DFT results

[r2SCAN+rVV10] C replacing one Se atom in isolated 1L puckered SnSe: most stable charge with Fermi level in mid gap = -1 e
[DFT-HSE06] Se-site P in free-standing 1T-HfSe₂ single layer (remark: depends on the cell's size; a lower bound, as the guest's own compounds aren't counted; not checked against measurements): formation energy when neutral (Hf-rich, with P from black P) = 0.13 eV, formation energy when neutral (Se-rich, with P from black P) = 2.45 eV
[rev-vdW-DF2] the reaction NH3* + I* → NH2* + HI* on Mo(110) (remark: not checked against measurements): reaction energy (each species adsorbed separately) = 1.61 eV
[HSE06 on r2SCAN+rVV10 geometries] a free-standing (011) film of 4 cation layers cut from polar orthorhombic (Pca21) HfO2, polar axis c, with 1 × (OH⁻ added on the positive face and H⁺ added on the negative face) per 37 Å² cell (remark: not checked against measurements): surface energy (mean of both faces, relative to the crystal and free H2O at 0 K) = 1.02 J/m2, energy relative to the bulk monoclinic (P21/c) phase and free H2O at 0 K = 663.4 meV per cation, energy of the crystal that it was cut from relative to the bulk monoclinic (P21/c) phase = 72.4 meV per cation, energy change from the bare film (per pair of charges put on the faces, taking up H2O, negative if favorable) = -3.210 eV
[r2SCAN+rVV10] amorphous Si₃N₄ (NH₂: 4.3 nm⁻², NH: 4.3 nm⁻²), C atom (in CO; bonded to O, and to N and Si of the surface) of reacted CO (inserted into a surface Si-N bond), adsorbed at an areal density of 0.86/nm² (remark: one small patch, and a learned potential made the glass; the surface is metastable, as it has a lower form; other products may be lower): bond length C-O = 1.23 Å, bond length C-N (to the surface) = 1.37 Å, bond length C-Si (to the surface) = 1.91 Å, height above the adsorbate-free surface's top heavy atom = -0.5 Å
[ωB97M-V/C-PCM//B3LYP-D4] aqueous oxidation of the Ge-H bond of GeH(GeH3)2-H (a cluster model of germanium) by H2O2 with HF, +3 explicit H2O, [preassociated etchant] = 1 M, one-step oxidation (remark: this method missed its lab check; B3LYP-D4 and ωB97M-V disagree, so the saddle may be misplaced; probably too high, as this functional overestimates saddles with a long O-O bond; ωB97M-V's barriers for Ge and SiGe are far above those from measured etch rates): Gibbs energy barrier at 25 °C (largest rise from the reactants or any minimum reached first) = 163.3 kJ/mol, log10 of the Eyring rate per bond in s⁻¹ (25 °C, 1 mol/L of preassociated etchant) = -15.8
[scalar-relativistic LDA] isolated neutral K–Ag atom pair, lowest-energy electronic solution found, vs. two non-interacting atoms (remark: not checked against measurements): interaction energy (1.2 Å apart) = 51.73 eV, interaction energy (1.3 Å apart) = 33.82 eV, interaction energy (1.4 Å apart) = 21.91 eV, interaction energy (1.5 Å apart) = 14.00 eV, interaction energy (1.6 Å apart) = 8.759 eV, interaction energy (1.8 Å apart) = 2.965 eV
[RPBE-D3//r2SCAN+rVV10] adsorbed CF on alpha-cristobalite SiO₂(101), 4.9 single SiOH/nm², coverage 0.61 per nm², reacted: CHOF (with OH from the surface, on Si) (remark: the same calculation in r2SCAN+rVV10 missed its lab check; other products may be lower): reactive adsorption energy from the gas (negative if exothermic) = -1.89 eV
[r2SCAN+rVV10] monoclinic (P21/c) Hf₀.₅Zr₀.₅O₂ where Gd and Ce occupy 6.25% and 3.12% of the cation sites and compensating vacancies occupy 1.56% of the O sites, fully relaxed, single Zr₁₅Hf₁₄Gd₂CeO₆₃ SQS: mean Bader charge of Gd = 2.20 e, mean Bader charge of Hf = 2.71 e, mean Bader charge of Zr = 2.68 e, mean Bader charge of Ce = 2.39 e, mean Bader charge of O = -1.35 e
[DFT-PBEsol] rutile TiO₂ supercell (8 formula units) with 1 Si substituting for Ti, (110)-oriented film under +2% biaxial strain, space group P1 (remark: not checked against measurements; for one orientation of the dopants): strain energy relative to the stress-free cell = 35.5 meV per formula unit, mean in-plane stress (positive if tensile) = 7.9 GPa
[B2GP-PLYP-D3(BJ)//ωB97X-D3(BJ)] gas-phase dissociative ionization e⁻ + Ti(NMe2)(OH)3 → Ti(NMe2)(OH)2 + OH⁺ + 2 e⁻ (remark: not checked against measurements): thermochemical threshold energy at 0 K = 17.59 eV
[transition-state theory on optB88-vdW//r2SCAN+rVV10] bare CoSi₂(111) with the surface stacking sequence Si/Co/Si, MoO2Cl2 adsorbed, 1.10 nm² surface unit cell, gas-phase pressure of 10 Pa (remark: not checked against measurements; the adsorbed molecule has a nearly broken bond): log10 of the equilibrium fractional coverage by the intact molecule, ignoring reactions (250 °C) = 0.0
[ωB97X-D3(BJ)] gas-phase reaction Ni(acac)2 + AlH₃ → NiH(acac) + AlH₂(acac), acac: acetylacetonate: Ni-H distance (new bond in the first product) = 1.53 Å, Ni-H Mayer bond order (new bond in the first product) = 0.98, Hirshfeld charge on the Ni in the first product = 0.32 e, Al-O distance (new bond in the second product) = 1.84 Å, Al-O Mayer bond order (new bond in the second product) = 1.38, Hirshfeld charge on the Al in the second product = 0.41 e
[LAK on r2SCAN geometries] In-Ga-Zn oxide (amorphous, 1:3:2 metal atomic ratio), H atom (neighbours Zn at 1.60 Å (which has 3 O), Ga at 1.95 Å (4 O); nearest O at 2.46 and 2.52 Å) at an O vacancy holding one H (charge 0; as H on metal; the missing O was bonded to 2 Ga and 1 Zn; nearest metals Ga at 1.9 Å, Zn at 1.9 Å, Ga at 2.5 Å, Ga at 3.2 Å and In at 3.4 Å) (remark: a learned potential made the glass; this form is never the stable one in HSE06): net s spin on the atom (in its PAW sphere) = 0.002 electrons
[optB86b-vdW on r2SCAN geometries] cubic TiN (titanium nitride) (Fm3̄m, no. 225), aluminum diffusion via vacancies, Ti-site substitutional–vacancy pair, vacancy also on the Ti site (remark: not checked against measurements): solute-vacancy binding energy (positive if they attract) = 0.11 eV
[ωB97M-V/SMD//B3LYP-D4] Ge-Cl bond breaking in Ge(OH)₃-Cl (etch species: OH⁻, solvent: water), 3 additional explicit H₂O, etchant at 1 mol L⁻¹, associative reaction path (remark: this method missed its lab check): Gibbs energy of the reactant complex relative to the separated reactants (25 °C) = -23.2 kJ/mol, Gibbs energy of the first intermediate relative to the separated reactants (adduct, 25 °C) = 3.6 kJ/mol, Gibbs energy of the second intermediate relative to the separated reactants (adduct, 25 °C) = 11.4 kJ/mol, Gibbs energy of the product complex relative to the separated reactants (25 °C) = -80.4 kJ/mol